1. clean Co(0001) surface, surface Co atom (bonded to 9 Co, and to C of the adsorbate; 0.1 Å above the adsorbate-free surface's top heavy atom; one of 5 alike) beside the adsorbed product of the step Ru(dmbd)(CO)3 → Ru(dmbd)(CO)2* + CO* (dmbd = 2,3-dimethylbutadiene), 1.19 nm⁻² coverage: PBEsol ΔSCF on r2SCAN+rVV10 geometries (remark: its lab check passed, but had no case like this; its calibration, in a metal, may not carry over; the product may have lower forms; about the mean of a spin-split line) Fermi-referenced Co 2p3/2 XPS binding energy calibrated to a single measured peak 778.23 eV
2. bare CoSi₂(111) slab whose topmost trilayer is Si–Co–Si, surface Co atom (bonded to H and 7 Si; 0.6 Å below the adsorbate-free surface's top heavy atom) beside reacted SiH2(NEt2)2 (split into C8H21N2Si (on Co and Si) and H (on Co)), 0.91 nm⁻² coverage: RPBE ΔSCF on r2SCAN+rVV10 geometries (remark: its lab check passed, but had no case like this; its calibration, in a metal, may not carry over; other products may be lower) Fermi-referenced Co 2p3/2 XPS binding energy calibrated to a single measured peak 778.61 eV